Relaxed structures from a DFT study of the reaction In(CH3)3(g) → In(CH3)2* + CH3* (dissociative adsorption; In(CH3)2 goes to the Sb atom and CH3 to the Ga atom) at two bonded surface atoms (bare Ga and bare Sb) on clean GaSb(110)

They can include metastable forms and reference structures, such as a clean host or a free molecule. Learned potentials proposed many of the starting structures, and made any amorphous part.

A slab (C3Ga30H21InSb30), relaxed in r2SCAN+rVV10 with the first 24 atoms held:
85
Lattice="12.9505 0 0 0 12.2098 0 0 0 27.5" pbc="T T F"
H 2.158 3.586 6
H 6.475 3.586 6
H 10.792 3.586 6
H 2.158 9.691 6
H 6.475 9.691 6
H 10.792 9.691 6
H 0 0.906 6.122
H 4.317 0.906 6.122
H 8.634 0.906 6.122
H 0 7.011 6.122
H 4.317 7.011 6.122
H 8.634 7.011 6.122
Ga 0 0 7.404
Ga 4.317 0 7.404
Ga 8.634 0 7.404
Sb 2.158 4.579 7.404
Sb 6.475 4.579 7.404
Sb 10.792 4.579 7.404
Ga 0 6.105 7.404
Ga 4.317 6.105 7.404
Ga 8.634 6.105 7.404
Sb 2.158 10.684 7.404
Sb 6.475 10.684 7.404
Sb 10.792 10.684 7.404
Ga 2.158 2.97 9.516
Ga 6.476 2.973 9.52
Ga 10.792 2.973 9.52
Ga 2.158 9.08 9.523
Ga 6.476 9.077 9.519
Ga 10.791 9.077 9.519
Sb -0.001 1.446 9.575
Sb 4.318 1.446 9.575
Sb 8.634 1.447 9.575
Sb 0 7.554 9.572
Sb 4.316 7.553 9.572
Sb 8.633 7.552 9.574
Sb 2.158 4.485 11.699
Sb 6.476 4.482 11.709
Sb 10.791 4.482 11.709
Ga 4.32 6.016 11.7
Ga 8.633 6.017 11.706
Ga 12.947 6.016 11.701
Sb 2.158 10.582 11.717
Sb 6.479 10.578 11.711
Sb 10.788 10.578 11.711
Ga 4.321 12.11 11.7
Ga 8.633 12.117 11.703
Ga 12.946 12.11 11.7
Sb 4.336 1.456 13.843
Sb 8.634 1.465 13.846
Sb 12.933 1.457 13.843
Sb 0.001 7.567 13.842
Sb 4.315 7.566 13.842
Ga 2.16 2.957 13.879
Ga 6.484 3.014 13.938
Ga 10.785 3.014 13.938
Sb 8.633 7.565 13.857
Ga 2.159 9.109 13.949
Ga 6.474 9.106 13.942
Ga 10.793 9.106 13.941
Ga 8.633 5.57 15.547
Ga 4.323 11.673 15.531
Ga 8.634 11.675 15.527
Ga 12.943 11.673 15.531
Ga 4.322 5.593 15.56
Ga 12.942 5.593 15.559
Sb 2.157 4.241 16.222
Sb 6.476 4.273 16.292
Sb 10.79 4.273 16.292
Sb 2.158 10.403 16.293
Sb 6.479 10.382 16.292
Sb 10.788 10.38 16.292
H 0.279 7.715 17.145
H 4.058 7.729 17.139
C 0.284 7.32 18.166
C 4.059 7.329 18.158
H 4.92 6.673 18.299
H 12.379 6.659 18.312
In 2.175 6.361 18.71
H 0.144 8.188 18.818
H 4.196 8.196 18.813
H 3.051 4.163 20.1
H 1.279 4.21 20.164
C 2.185 4.812 20.227
H 2.234 5.261 21.221

A slab (C3Ga30H21InSb30), relaxed in r2SCAN+rVV10 with the first 24 atoms held:
85
Lattice="12.9505 0 0 0 12.2098 0 0 0 27.5" pbc="T T F"
H 2.158 3.586 6
H 6.475 3.586 6
H 10.792 3.586 6
H 2.158 9.691 6
H 6.475 9.691 6
H 10.792 9.691 6
H 0 0.906 6.122
H 4.317 0.906 6.122
H 8.634 0.906 6.122
H 0 7.011 6.122
H 4.317 7.011 6.122
H 8.634 7.011 6.122
Ga 0 0 7.404
Ga 4.317 0 7.404
Ga 8.634 0 7.404
Sb 2.158 4.579 7.404
Sb 6.475 4.579 7.404
Sb 10.792 4.579 7.404
Ga 0 6.105 7.404
Ga 4.317 6.105 7.404
Ga 8.634 6.105 7.404
Sb 2.158 10.684 7.404
Sb 6.475 10.684 7.404
Sb 10.792 10.684 7.404
Ga 2.158 2.963 9.5
Ga 6.476 2.972 9.521
Ga 10.793 2.976 9.521
Ga 2.151 9.075 9.52
Ga 6.479 9.076 9.515
Ga 10.795 9.075 9.515
Sb 4.319 1.442 9.576
Sb 8.635 1.447 9.575
Sb 12.949 1.443 9.575
Sb 12.948 7.546 9.586
Sb 4.317 7.558 9.574
Sb 8.635 7.552 9.575
Sb 2.151 4.506 11.651
Sb 6.479 4.49 11.707
Sb 10.795 4.488 11.704
Ga 4.32 6.021 11.707
Ga 8.641 6.02 11.712
Ga 12.94 6.036 11.742
Sb 2.156 10.565 11.723
Sb 6.484 10.572 11.71
Sb 10.788 10.569 11.709
Ga 4.319 12.092 11.693
Ga 8.638 12.113 11.702
Ga 12.945 12.1 11.696
Sb 4.321 1.47 13.814
Sb 8.653 1.473 13.835
Sb 12.919 1.472 13.822
Ga 2.142 2.977 13.802
Ga 6.487 2.997 13.914
Sb 12.941 7.486 13.936
Sb 4.307 7.574 13.865
Sb 8.652 7.556 13.872
Ga 6.489 9.09 13.933
Ga 10.832 9.085 13.928
Ga 10.786 3.059 13.95
Ga 2.101 9.085 13.955
Ga 4.448 5.567 15.535
Ga 4.327 11.692 15.507
Ga 8.632 11.687 15.513
Ga 12.933 11.698 15.524
Ga 8.686 5.551 15.56
Sb 2.103 4.475 15.996
Ga 12.783 6.006 16.146
Sb 6.535 4.234 16.298
Sb 10.808 4.246 16.308
Sb 2.159 10.43 16.285
Sb 6.475 10.392 16.27
Sb 10.784 10.393 16.269
H 4.944 1.413 17.39
H 12.541 1.525 17.443
In 2.279 2.127 17.556
C 0.048 7.071 17.797
H 0.964 7.663 17.765
H 12.149 7.747 17.913
C 0.341 1.432 18.231
C 4.221 1.431 18.208
H 0.392 0.403 18.588
H 4.144 0.444 18.664
H 0.084 6.4 18.657
H 4.6 2.141 18.946
H 0.02 2.08 19.051
